DFT results

## monoclinic europium thiosilicate (Eu₂SiS₄) (No. 11)
r2SCAN results
maximum local magnetic moment: 6.88 μ_B
net magnetization: 0.98 T
energetic preference for ferromagnetism over the lowest-lying alternative ordering: 2 meV per magnetic atom

## Sr3Ga2O6 (P21/c), (001) surface
r2SCAN results
valence band maximum below the vacuum level: 4.44 eV